inward S diffusion at Al(111), 2.0 sulfur atoms nm⁻², surface to subsurface (depth ≤ 2.15 Å), most stable site in each region by RPBE on rescaled rev-vdW-DF2 geometries (remark: not checked against measurements) => overall barrier (without zero-point energy) 2.47 eV
hydroxylated monoclinic HfO2(-111) with 2.3 terminal and 2.3 bridging OH/nm², reaction O-H* + Hf(NEt2)4 → O-Hf(NEt2)3* + HNEt2 (first ligand exchange), periodic surface cell, 1.31 nm² by r2SCAN+rVV10 (remark: this method missed its lab check on barriers; crowded by its periodic images; includes a rearrangement after desorption) => overall barrier (largest rise from any state to a later one, desorption included) 0.02 eV
chlorine-terminated Si(001)-2×1 surface with SB steps in the rebonded configuration, reaction Si2H6(g) + Cl* → SiH3* + SiH3Cl(g) (exchange with a surface group; the two bonds swap partners) at a surface Si atom that is rebonded to a step, periodic surface cell, 4.73 nm² by HSE06-D3(BJ)//r2SCAN+rVV10 with a ωB97M-V cluster correction (remark: not checked against measurements; includes a rearrangement after desorption) => overall barrier (largest rise from any state to a later one, desorption included) 2.34 eV
B out-diffusion at the Al/Sc-terminated Al3Sc(111) surface, 1.1 B atoms/nm², from the lowest-energy site at a depth of 2.15–4.3 Å to the lowest-energy site within 2.15 Å below the surface by rev-vdW-DF2 (remark: not checked against measurements; a host atom moved far off its site) => overall barrier (without zero-point energy) 1.31 eV, zero-point correction to the barrier 0.01 eV, rate prefactor (300 °C) 3.9e+12 s⁻¹
outward oxygen transport at the (111)-oriented iridium surface, O coverage 10.3 atoms/nm² (6 per cell), most weakly bound atom moving from its most stable subsurface site (depth ≤ 2.15 Å) to its most stable surface site, the rest staying adsorbed by rev-vdW-DF2 (remark: not checked against measurements; the saddle leads to a state with a displaced host atom) => overall barrier (without zero-point energy) 0.30 eV, zero-point correction to the barrier -0.04 eV, rate prefactor (300 °C) 9.3e+12 s⁻¹
α-quartz SiO2(0001) surface with 9.7 geminal OH groups per nm², etch step (*O)SiF3 + PF5(g) → *OPF4 + SiF4(g) (PF5 breaking the last Si-O back bond; once the site has reacted with 1 HF), supercell cross-section 1.44 nm² by HSE06-D3(BJ)//r2SCAN+rVV10 with a ωB97M-V cluster correction (remark: r2SCAN+rVV10 missed its lab check on barriers; includes a rearrangement after desorption; the saddle covers only part of the step) => overall barrier (largest rise from any state to a later one, desorption included) 3.07 eV
inward H diffusion at Rh(111), initial state: most stable subsurface site down to 2.15 Å, final state: most stable site 2.15–4.3 Å deep, moving atom: the most weakly adsorbed of 8 H per cell (14.2 nm⁻²), others remain adsorbed by BEEF-vdW on rescaled rev-vdW-DF2 geometries (remark: not checked against measurements) => overall barrier (without zero-point energy) 0.46 eV
Ru(0001) bearing 1.0 terrace F per nm², etch step *RuO3 + *F → RuO3F(g) (the Ru is an adatom, and takes F from the terrace), 1.01 nm^2 surface supercell by rev-vdW-DF2//r2SCAN+rVV10 (remark: not checked against measurements; other bonds change too; the open-shell product is less sure) => overall barrier (largest rise from any state to a later one, desorption included) 5.38 eV